r²SCAN run on ZnCaGe in P6_3/mmc finished: atomic volume = 21.6 Å³ per atom